When Pt substituting for Ag in chalcopyrite AgAlS2 in I-42d (1 in 8) is calculated with RS-DDH, the theoretical energy separation between the highest filled and lowest empty states is 1.776 eV, the net μ_spin per cell is 1 Bohr magnetons and the largest atomic spin magnetic moment is 0.571 Bohr magnetons.
We ran LDA on a (110) thin film of In2MgSc3 (thickness ≈ 8 Å, Ga substituted for the outermost In) and found that its mean density of states in a window of roughly ±0.2 eV centred on EF is 1.352 states/eV per atom.
When the Mo_Nb^0 defect (site 3 of 3) in Mo4Nb3 in R3m, no. 160 (28-atom supercell, Mo-rich conditions) is calculated with r²SCAN, the energy of formation is -0.16 eV.
We ran GGA-PBEsol on the Ge_i^0 defect in Ge3SSeTe in Cm, no. 8 (24 atoms per supercell, pure elements as reference) and found that its energy of formation is 2.23 eV.
We ran GGA-PBEsol on a (0001) thin film of Mo2Ti3 (slab thickness ca. 9 Å, Miller indices {111} in the underlying cubic lattice, Mn substitution at the outermost Ti positions) and found that its average nearest-neighbor distance ⟨dNN⟩ is 2.460 angstrom, its thickness between the outermost atoms is 7.062 angstrom and its distance from a substituent to the closest unsubstituted atom of the slab is 2.217 angstrom.
When HfMoO4(110) surface in I41/amd, no. 141 (film thickness 3.5 Å) is calculated with HSE, the largest atomic spin magnetic moment is 1.256 Bohr magnetons.
We ran GGA-PBEsol on the Zn_Bi^0 defect in Bi2Pd9Zn in P4/mmm, no. 123 (24 atoms per supercell, pure elements as reference) and found that its energy of formation is 0.25 eV.
When La2Al2Se in R-3m is calculated with SevenNet-0 (machine-learned potential), the ΔHf is -1.12 eV per atom.
When Cl6SrTh in R-3, no. 148 is calculated with GGA-PBEsol, the theoretical smallest valence-to-conduction band gap at the same k-point is 4.926 eV.
When the Cr_Sb defect (site 3 of 3) in SbTe in P-3m1, no. 164 (substituted fraction x = 1/18) is calculated with HSE06+D3(BJ) (remark: doubtful: the moment doesn't fit the electron count, so bands are partly filled on this k-mesh), the net μ_spin per cell is 3.5 Bohr magnetons and the largest atomic spin magnetic moment is 3.787 Bohr magnetons.
When Al4AsNP2 in Pmm2, no. 25 is calculated with r²SCAN, the average volume per atom is 17.9 A^3/atom.
We ran PET-OMAD-S+D3(BJ) (machine-learned potential) on STe5 in P1, no. 1 and found that its compression modulus is 43 GPa.